crystal, space group, method, "undoped conductivity over relaxation time (a, 600 K) [×10¹⁸ per Ω m s]", "undoped conductivity over relaxation time (b, 600 K) [×10¹⁸ per Ω m s]", "undoped conductivity over relaxation time (c, 600 K) [×10¹⁸ per Ω m s]"
orthorhombic Bi3AsS6, Cmc21, HSE06 + SOC, 1.8e-05, 2.8e-05, 3.1e-05